Compound; Symmetry; System; Theory; Remark; Result
theta-Al2O3; -; Si-Si pair (Si(Al)–Si(Al)), charge +1, spin 1/2, on the Al site with 4 O at a mean 1.77 Å and the Al site with 4 O at a mean 1.77 Å, about Cs symmetry, nucleus: O with 3 Al at 1.75 to 1.86 Å, 3.1 Å from the atom with the most spin; r2SCAN on HSE06 geometries; this charge is never the stable one; "¹⁷O nuclear quadrupole coupling e²Qq/h 3.19 MHz; Voronoi spin population of the atom 0.039 electrons"
zircon (ZrSiO4); -; Y dopant on a Zr site (Y(Zr)), charge 0, spin 1/2, about C1 symmetry, nucleus: O with 1 Si at 1.66 Å and 2 Zr at 2.22 to 2.29 Å, 2.32 Å from the atom with the most spin; DD-PBE0 on HSE06 geometries; "the defect's images may have set the spin's place; the sign means little, as η is near 1"; ¹⁷O nuclear quadrupole coupling e²Qq/h 4.16 MHz
monoclinic HfO2; -; Sn-Lu pair (Sn(Hf)–Lu(Hf)), charge 0, spin 1/2, about C1 symmetry, nucleus: O with 1 Sn at 2.01 Å, 1 Hf at 2.10 Å, 1 O at 2.24 Å and 1 Lu at 2.39 Å, 2.24 Å from the atom with the most spin; r2SCAN on HSE06 geometries; -; "¹⁷O nuclear quadrupole coupling e²Qq/h 6.40 MHz; Voronoi spin population of the atom 0.361 electrons"
m-ZrO2; -; Nb-Ga pair (Nb(Zr)–Ga(Zr)), charge -1, spin 1/2, about C1 symmetry, nucleus: O with 3 Zr at 2.15 to 2.27 Å and 1 Nb at 2.19 Å, 2.19 Å from the atom with the most spin; r2SCAN on HSE06 geometries; -; "¹⁷O nuclear quadrupole coupling e²Qq/h -1.03 MHz; Voronoi spin population of the atom 0.036 electrons"
sinoite (Si2N2O); -; O-B pair (O(N)–B(Si)), charge +1, spin 1/2, about C1 symmetry, nucleus: O with 2 Si at 1.65 Å, part of the defect, 2.98 Å from the atom with the most spin; r2SCAN on HSE06 geometries; -; "¹⁷O nuclear quadrupole coupling e²Qq/h -4.58 MHz; Voronoi spin population of the atom 0.000 electrons"
α-quartz SiO2; P3221; Cu-Mg pair (Cu(i)–Mg(Si)), charge +2, spin 3/2, about C1 symmetry, nucleus: O with 1 Si at 1.68 Å and 1 Mg at 1.93 Å, 3.18 Å from the atom with the most spin; r2SCAN on HSE06 geometries; -; "¹⁷O nuclear quadrupole coupling e²Qq/h -12.9 MHz; Voronoi spin population of the atom 0.770 electrons"
cubic Y2O3; Ia-3; Co on Y's site, charge +2, spin 3, on the Y site with 6 O at a mean 2.28 Å, about C1 symmetry, nucleus: O with 1 Co at 1.83 Å and 3 Y at 2.40 to 2.46 Å, 1.83 Å from the atom with the most spin; r2SCAN on HSE06 geometries; a lower, rearranged state exists; "¹⁷O nuclear quadrupole coupling e²Qq/h -2.57 MHz; Voronoi spin population of the atom 0.385 electrons"
ordered Hf0.5Zr0.5O2; Pc; Fe dopant on a Hf site (Fe(Hf)), polar orthorhombic phase, Hf and Zr in alternate (001) planes, charge +1, spin 5/2, about C1 symmetry, nucleus: O with 1 Fe at 2.16 Å, 1 Hf at 2.29 Å and 1 Zr at 2.33 Å, 2.16 Å from the atom with the most spin; r2SCAN on HSE06 geometries; a lower, rearranged state exists; "¹⁷O nuclear quadrupole coupling e²Qq/h -12.4 MHz; Voronoi spin population of the atom 0.879 electrons"
wurtzite ZnO; P63mc; Li-Cu pair (Li(i)–Cu(Zn)), charge +1, spin 1/2, about C1 symmetry, nucleus: O with 4 Zn at 1.96 to 1.98 Å, 4.87 Å from the atom with the most spin; r2SCAN on HSE06 geometries; -; "¹⁷O nuclear quadrupole coupling e²Qq/h -0.46 MHz; Voronoi spin population of the atom 0.007 electrons"
c-In2O3; -; F-Mo pair (F(i)–Mo(In)), charge +1, spin 1/2, on the In site with 6 O at a mean 2.19 Å, about C1 symmetry, nucleus: O with 1 Mo at 1.94 Å and 3 In at 2.27 to 2.31 Å, 1.94 Å from the atom with the most spin; r2SCAN on HSE06 geometries; -; "¹⁷O nuclear quadrupole coupling e²Qq/h 2.76 MHz; Voronoi spin population of the atom 0.048 electrons"
B1 MgO; -; H-Ga pair (H(i)–Ga(Mg)), charge +1, spin 1/2, about C4v symmetry, nucleus: O with 1 H at 1.03 Å and 5 Mg at 1.93 to 2.18 Å, 1.03 Å from the atom with the most spin; r2SCAN on HSE06 geometries; this charge is never the stable one; "¹⁷O nuclear quadrupole coupling e²Qq/h -5.08 MHz; Voronoi spin population of the atom 0.156 electrons"
anatase TiO2; I41/amd; Al on Ti's site next to F on O's site, charge +1, spin 1/2, about C1 symmetry, nucleus: O with 1 Al at 1.84 Å and 2 Ti at 1.90 to 1.98 Å, 2.65 Å from the atom with the most spin; r2SCAN on HSE06 geometries; a lower, rearranged state exists; "¹⁷O nuclear quadrupole coupling e²Qq/h -0.99 MHz; Voronoi spin population of the atom 0.054 electrons"
hexagonal La2O3; P-3m1; Hf on La's site next to interstitial O, charge 0, spin 1/2, about Cs symmetry, nucleus: O with 1 O at 2.13 Å and 5 La at 2.42 to 2.97 Å, with the most spin; r2SCAN on HSE06 geometries; this charge is never the stable one; "¹⁷O nuclear quadrupole coupling e²Qq/h -7.29 MHz; Voronoi spin population of the atom 0.473 electrons"
rutile GeO2; P42/mnm; Ni on Ge's site, charge -2, spin 1, about D2h symmetry, nucleus: O with 2 Ge at 1.81 Å and 1 Ni at 1.99 Å, 1.99 Å from the atom with the most spin, mean of 4 alike; HSE06 hybrid DFT; the sign means little, as η is near 1; "¹⁷O nuclear quadrupole coupling e²Qq/h -7.22 MHz; nuclear quadrupole coupling asymmetry η 0.93"
Hf1 O4 Si1; I41/amd; La-Al pair (La(Hf)–Al(Si)), charge -1, spin 1/2, about C1 symmetry, nucleus: O with 1 Si at 1.64 Å and 2 Hf at 2.13 to 2.27 Å, 2.59 Å from the atom with the most spin; r2SCAN on HSE06 geometries; -; "¹⁷O nuclear quadrupole coupling e²Qq/h 3.08 MHz; Voronoi spin population of the atom 0.023 electrons"
tetragonal SrTiO3; I4/mcm; Rh dopant on a Ti site (Rh(Ti)), charge 0, spin 1/2, about C1 symmetry, nucleus: O with 1 Rh at 1.93 Å, 1 Ti at 2.02 Å and 3 Sr at 2.65 to 2.75 Å, 1.93 Å from the atom with the most spin; r2SCAN on HSE06 geometries; some of the distortion may be the host's own; "¹⁷O nuclear quadrupole coupling e²Qq/h -5.22 MHz; Voronoi spin population of the atom 0.113 electrons"